Calculated properties

## (100)-oriented tetragonal Sc$_4$SbTe$_3$ surface (I4/mmm), d$_{slab}$ = 5.8 Å
HISS results
remark: doubtful
electronic density of states near the Fermi level (within about 0.2 eV): 0.538 states/eV per atom

## (110)-oriented tetragonal Zn$_4$CoHf$_5$ surface (P4/mmm), d$_{slab}$ = 6.8 Å
DFT-LDA results
electronic density of states near the Fermi level (within about 0.2 eV): 1.019 states/eV per atom

## In2GaTe3 (I4/mmm), (100) surface, 4.3 Å film
DFT (PBEsol) results
electronic density of states near the Fermi level (within about 0.2 eV): 0.420 states/eV per atom

## FrK2CrO4 (I-42m), (100) surface, 15.9 Å film
DFT (PBEsol) results
electronic density of states near the Fermi level (within about 0.2 eV): 0.623 states/eV per atom
degree of spin polarisation around E$_F$: 99.96 %
maximum local spin moment: 0.846 μ_B

## (110)-oriented tetragonal AlWTa$_2$ surface (P4/mmm), d$_{slab}$ = 9.4 Å
r²SCAN+SOC results
electronic density of states near the Fermi level (within about 0.2 eV): 0.684 states/eV per atom

## (110)-oriented tetragonal Cu$_2$Nb$_3$ surface (I4/mmm), d$_{slab}$ = 4.6 Å
DFT (PBEsol) results
electronic density of states near the Fermi level (within about 0.2 eV): 1.067 states/eV per atom

## rhombohedral TaCaN$_2$ (R$\bar{3}$m)
r²SCAN+SOC results
electronic density of states near the Fermi level (within about 0.2 eV): 0.324 states/eV per atom
mean Fermi speed: 5.853 10⁵ m/s

## (11$\bar{2}$0)-oriented hexagonal Zr$_4$GeC$_2$S surface (P$\bar{6}$m2), d$_{slab}$ = 6.7 Å
HSE06 hybrid DFT results
electronic density of states near the Fermi level (within about 0.2 eV): 0.428 states/eV per atom

## (110)-oriented tetragonal AlWTi$_2$ surface (P4/mmm), d$_{slab}$ = 6.8 Å
DFT-LDA results
electronic density of states near the Fermi level (within about 0.2 eV): 1.264 states/eV per atom

## (11$\bar{2}$0)-oriented trigonal Zn$_2$Au$_2$YMg surface (P$\bar{3}$m1), d$_{slab}$ = 6.7 Å
r2SCAN meta-GGA results
electronic density of states near the Fermi level (within about 0.2 eV): 0.616 states/eV per atom

## MoPt3Pd3 (P63/m), (0001) surface, 11.2 Å film
r²SCAN+rVV10 results
electronic density of states near the Fermi level (within about 0.2 eV): 0.778 states/eV per atom

## (110)-oriented orthorhombic ordered TiGe$_{0.5}$Si$_{1.5}$ surface (Pmm2), d$_{slab}$ = 6.7 Å
optPBE-vdW results
electronic density of states near the Fermi level (within about 0.2 eV): 0.626 states/eV per atom

## D023 Ag$_3$Mg
DFT (PBEsol) results
electronic density of states near the Fermi level (within about 0.2 eV): 0.240 states/eV per atom

## rhombohedral GaZnRu$_2$Sc$_4$ (R$\bar{3}$m)
HSE06 hybrid DFT results
electronic density of states near the Fermi level (within about 0.2 eV): 0.420 states/eV per atom

## (010)-oriented orthorhombic CuV$_9$ surface (Cmmm), d$_{slab}$ = 5.9 Å
HSE03 results
electronic density of states near the Fermi level (within about 0.2 eV): 1.056 states/eV per atom

## CsCl-type LuCd (Pm-3m), (110) surface, 15.3 Å film
rev-vdW-DF2 results
electronic density of states near the Fermi level (within about 0.2 eV): 1.024 states/eV per atom